DFT results

Calculations on monoclinic (P21/c) HfO2 where La and Si occupy 12.5% and 6.25% of the cation sites and compensating vacancies occupy 3.12% of the O sites (stress-free, one quasi-random Hf26La4Si2O62 cell) with r2SCAN+rVV10 (remark: a more distorted form of the stress-free monoclinic phase is lower) yield an effective coordination of O atoms of 3.0 and a mean bond length at O sites of 2.080 Å. With r2SCAN+rVV10, we obtain for the reaction PH3(g) → PH2* + H* (dissociative adsorption; PH2 goes to the Ga atom and H to the N atom) at two top atoms that face each other across a trough (bare Ga and bare N) on clean GaN (10-10) facet (1.32 nm² cell) (remark: this method missed its lab check on barriers) a ΔE‡ (from the adsorbed state) of 0.25 eV, a transition-state energy relative to the separated reactants of -0.79 eV and a reverse barrier of 1.09 eV.